First-principles data

Al4PSbAs2 (Cm) was studied in PET-MAD-S 1.6 (machine-learned potential), where its polycrystalline P-wave velocity equals 5.660 km/s, its vt (polycrystal) equals 3.235 km/s and its Debye temperature ΘD from the average sound velocity equals 371.8 K.
Within PET-MAD-S 1.6 (machine-learned potential), rock salt InSe (Fm-3m, No. 225) is found to have a polycrystalline P-wave velocity of 3.567 km/s, a vt (polycrystal) of 1.853 km/s and a Debye temperature ΘD from the average sound velocity of 210.4 K. In the lab, InSe (hexagonal) shows a Debye temperature of 190 K.
Within PBEsol, CaCd2C3N6 (C2/m, No. 12) is found to have a polycrystalline P-wave velocity of 5.466 km/s, a vt (polycrystal) of 2.357 km/s and a Debye temperature ΘD from the average sound velocity of 333.4 K.
Cd4P6ICl (C2, No. 5) was studied in PBE, where its polycrystalline P-wave velocity equals 4.027 km/s, its vt (polycrystal) equals 2.280 km/s and its Debye temperature ΘD from the average sound velocity equals 261.4 K.
Within r2SCAN+D3(BJ), cubic SrSnO3 (Pm-3m) is found to have a polycrystalline P-wave velocity of 7.040 km/s, a vt (polycrystal) of 4.074 km/s and a Debye temperature ΘD from the average sound velocity of 568.0 K.
In2Ga2SbP3 (Fmm2, No. 42) was studied in PET-MAD-S 1.6 (machine-learned potential), where its polycrystalline P-wave velocity equals 4.737 km/s, its vt (polycrystal) equals 2.675 km/s and its Debye temperature ΘD from the average sound velocity equals 303.5 K.
Mg2Cd2ZnHgTe6 (C2, No. 5) was studied in r²SCAN, where its polycrystalline P-wave velocity equals 3.360 km/s, its vt (polycrystal) equals 1.678 km/s and its Debye temperature ΘD from the average sound velocity equals 173.7 K.
Within MACE-MPA-0 (machine-learned potential), half-Heusler ScPdSb is found to have a polycrystalline P-wave velocity of 4.512 km/s, a vt (polycrystal) of 2.239 km/s and a Debye temperature ΘD from the average sound velocity of 268.9 K.
SnCSi10 (C222) was studied in GFN1-xTB (tight binding), where its polycrystalline P-wave velocity equals 7.624 km/s, its vt (polycrystal) equals 4.167 km/s and its Debye temperature ΘD from the average sound velocity equals 507.6 K.
SnCSi22 (Amm2, No. 38) was studied in PET-MAD-S 1.6 (machine-learned potential), where its polycrystalline P-wave velocity equals 7.926 km/s, its vt (polycrystal) equals 4.675 km/s and its Debye temperature ΘD from the average sound velocity equals 571.9 K.
Within PET-OMAD-S (machine-learned potential), Ga7As2P2Sb3 (P1, No. 1) is found to have a polycrystalline P-wave velocity of 4.519 km/s, a vt (polycrystal) of 2.591 km/s and a Debye temperature ΘD from the average sound velocity of 296.6 K.
In2SeS (Pmn2_1, No. 31) was studied in PBEsol, where its polycrystalline P-wave velocity equals 3.166 km/s, its vt (polycrystal) equals 1.836 km/s and its Debye temperature ΘD from the average sound velocity equals 209.1 K.
CrAu3 (Pm-3m, No. 221) was studied in SevenNet-0 (machine-learned potential), where its polycrystalline P-wave velocity equals 2.863 km/s, its vt (polycrystal) equals 0.499 km/s and its Debye temperature ΘD from the average sound velocity equals 65.50 K.
Within PET-OMat-S (machine-learned potential), zinc-blende AlP (F-43m) is found to have a polycrystalline P-wave velocity of 7.945 km/s, a vt (polycrystal) of 4.543 km/s and a Debye temperature ΘD from the average sound velocity of 545.7 K. As measured, AlP (F-43m) has a Debye temperature of 687 K (300 K).
3C-GaP was studied in PBEsol (remark: doubtful), where its polycrystalline P-wave velocity equals 6.027 km/s, its vt (polycrystal) equals 3.571 km/s and its Debye temperature ΘD from the average sound velocity equals 433.3 K. When it is measured, the longitudinal speed of sound is 6.32 km/s (298 K), the transverse speed of sound is 3.75 km/s and the Debye temperature is 450 K (zincblende, 0 K).
Sn3SiGe2N8 (Pm, No. 6) was studied in MACE-MPA-0+D3(BJ) (machine-learned potential), where its polycrystalline P-wave velocity equals 6.288 km/s, its vt (polycrystal) equals 2.803 km/s and its Debye temperature ΘD from the average sound velocity equals 388.7 K.